NaIrIn3 (Cmmm, No. 65) was studied in r2SCAN meta-GGA, where its absorption of a small sphere in water (400 to 700 nm) equals 16 μm²/μm³ and its absorption of a small sphere in water (700 to 1350 nm) equals 6.2 μm²/μm³. Within r2SCAN meta-GGA, SrPd5 (P6/mmm, No. 191) is found to have an electrons per atom (filled shells, Pd 4d) of 9.4 and a band centre from the Fermi level (filled shells, Pd 4d) of -2.46 eV. Sr3Mg2Au3In (Amm2, No. 38) was studied in r2SCAN meta-GGA, where its interband ε2 (3 eV) equals 5.7 and its interband ε2 (5 eV) equals 4.6. Within r2SCAN+rVV10, ThSiTe (I4/mmm, No. 139) is found to have an interband ε2 (3 eV) of 18 and an interband ε2 (5 eV) of 8.7.